Formula, Symmetry, Method, Remark, Result
Zn2Ni11O13, #71, r2SCAN+U, -, elastic shear modulus 102 GPa; tensile modulus 263 GPa
In2GaAs3, #119, r2SCAN+rVV10, -, formation enthalpy -0.37 eV atom⁻¹
Pm3Er(30-31), #194, GGA-PBEsol, -, work function Φ 3.12 eV
TaSn2, Fddd, "PBEsol, harmonic", -, "lowest Γ-point optical phonon frequency (PBEsol, negative if imaginary) 59 1/cm; PBEsol wavenumber of the highest mode at q = 0 with no LO-TO correction 212 1/cm; lowest phonon frequency at cell-doubling q-points (PBEsol, negative if imaginary) 35 1/cm; GGA-PBEsol frequency of the leading phonon instability (negative, 0 if absent) 0 1/cm; PBEsol highest phonon frequency ω_max 212 1/cm; average phonon wavenumber in GGA-PBEsol 121 1/cm"
ZnAlSbTe, R3m, "full matrix elements in PBEsol, on HSE06's bands", not converged, full-matrix-element electron mobility 1100 cm²/(V s)
Zn2TaN3, Cmc21, DD-r2SCANH with spin-orbit coupling, -, difference between the lowest direct and fundamental band gaps (E_dir − Eg) in DD-r2SCANH 0.06 eV
AgZn2AlTe4, #121, HSE, -, calculated direct band gap 1.98 eV; density 5.39 g/cm³; ΔE vs. competing phases 5 meV atom⁻¹
Sc3Ir(101), #62, r²SCAN, -, specific surface energy 1.46 J/m^2
Hf3AlO, #63, "r2SCAN, for the best-conducting or the mean polarisation", above a zero of ε1 at 1.43 eV that is too damped to count, lowest plasmon energy (best-conducting or mean polarization) 17.35 eV
AuCu3-type YTl3(111), #221, r²SCAN, -, work function Φ 3.78 eV
La6MoO12, #148, "derived from AMSET without the carriers' screening of phonons (r2SCAN's bands fitted to HSE06's, with spin-orbit coupling), and from the phonons' Boltzmann equation (r2SCAN)", -, peak n-type ZT at 900 K with the lattice thermal conductivity scaled from 300 K 0.0179
γ-Sn3N4, -, r2SCANh, -, atomic volume 13.0 Å³ per atom